SCAN gives La4Zr3O12 (space group #148) (remark: doubtful: it includes the strain energy of another functional's geometry) a formation energy from the elements of -3.86 eV atom⁻¹. SCAN predicts that IrAg (space group #187) has a formation energy from the elements of 0.43 eV atom⁻¹. SevenNet-0 (machine-learned potential) gives AuAg7InSn (space group #6) a formation energy from the elements of 0.02 eV atom⁻¹. PBE predicts that RhAg2Cu2Al5 (space group Cm) has a formation energy from the elements of -0.28 eV atom⁻¹. PBE predicts that VFe2Ni (space group #166) has a formation energy from the elements of -0.10 eV atom⁻¹. MACE-MPA-0 (machine-learned potential) predicts that Ti2Mo2CN (space group #65) has a formation energy from the elements of -0.74 eV atom⁻¹. optB88-vdW predicts that ReSSe (space group R3m) (remark: doubtful: it includes the strain energy of another functional's geometry) has a formation energy from the elements of -0.24 eV atom⁻¹. LAK predicts that W6PtAg (space group Pm-3) (remark: doubtful: it includes the strain energy of another functional's geometry) has a formation energy from the elements of 0.44 eV atom⁻¹. LDA predicts that MgHfO3 (magnesium hafnate) (space group #161) (remark: doubtful: it includes the strain energy of another functional's geometry) has a formation energy from the elements of -3.50 eV atom⁻¹. AM05 predicts that TaNbCr2Al2C2 (space group #156) (remark: doubtful: it includes the strain energy of another functional's geometry) has a formation energy from the elements of -0.34 eV atom⁻¹. PBE predicts that Sn2CGe (space group #160) has a formation energy from the elements of 0.69 eV atom⁻¹. PBE predicts that TiVCN (space group #160) (remark: doubtful: it includes the strain energy of another functional's geometry) has a formation energy from the elements of -1.01 eV atom⁻¹. PBEsol predicts that Au3CuSn4 (space group P2/m) has a formation energy from the elements of -0.18 eV atom⁻¹. PBE gives ordered Mg0.5Zn0.5Se (space group #156) a formation energy from the elements of -0.97 eV atom⁻¹. LDA gives MoSiC2 (space group Ima2) (remark: doubtful: it includes the strain energy of another functional's geometry) a formation energy from the elements of 0.36 eV atom⁻¹. PET-OMAD-S (machine-learned potential) predicts that LaCu (space group Pm-3m) has a formation energy from the elements of -0.21 eV atom⁻¹. PBE predicts that Co7FeNi8 (space group #69) has a formation energy from the elements of -0.01 eV atom⁻¹. SevenNet-l3i5 (machine-learned potential) predicts that RbSbRu2O6 (space group #123) has a formation energy from the elements of -0.91 eV atom⁻¹. PBEsol gives Hg4S2SeTe (space group P3m1) (remark: doubtful) a formation energy from the elements of -0.14 eV atom⁻¹. PET-MAD-S 1.6 (machine-learned potential) predicts that Ta2NbN3 (space group #44) has a formation energy from the elements of -1.36 eV atom⁻¹. LDA predicts that Mn6IrPtN2 (space group #123) (remark: doubtful: it includes the strain energy of another functional's geometry) has a formation energy from the elements of -0.28 eV atom⁻¹. r2SCAN gives SnGe2SiO8 (space group #47) a formation energy from the elements of -2.05 eV atom⁻¹. LDA predicts that CuIn (space group #156) (remark: doubtful: it includes the strain energy of another functional's geometry) has a formation energy from the elements of 0.22 eV atom⁻¹. r2SCAN gives BaAg2ZrTe4 (space group #35) (remark: doubtful: it includes the strain energy of another functional's geometry) a formation energy from the elements of -0.87 eV atom⁻¹. PBEsol gives Lu2NiSiS6 (space group #123) a formation energy from the elements of -0.77 eV atom⁻¹. r²SCAN+D4 predicts that CdBe4S3Se2 (space group R3m) has a formation energy from the elements of -0.98 eV atom⁻¹. PBE predicts that LaY3Al8 (space group #122) has a formation energy from the elements of -0.52 eV atom⁻¹. LDA predicts that Sn2BiTaO6 (space group Fm-3m) (remark: doubtful: it includes the strain energy of another functional's geometry) has a formation energy from the elements of -1.79 eV atom⁻¹. PBEsol predicts that HfSiGe2 (space group #115) has a formation energy from the elements of 0.41 eV atom⁻¹. PBE predicts that LaAlPAs (space group #156) (remark: doubtful: it includes the strain energy of another functional's geometry) has a formation energy from the elements of -0.58 eV atom⁻¹. SevenNet-l3i5 (machine-learned potential) gives BaSrHf2O6 (space group #38) a formation energy from the elements of -3.38 eV atom⁻¹. r2SCAN predicts that W3GeV5 (space group #42) (remark: doubtful: it includes the strain energy of another functional's geometry) has a formation energy from the elements of -0.05 eV atom⁻¹.